DFT results

Compound & Space group & Case & Theory & QTAIM atomic charge of O in the ground state [e] & Bader charge difference Δq of O (defective minus pristine crystal) [e] \\
\hline
monoclinic hafnium oxide & No. 14 & La_Hf-Sn_Hf, charge -1, atom: O with 3 Hf at 2.04 to 2.16 Å, 2.7 Å from the defect & DFT (r2SCAN) & -1.32 & 0.03 \\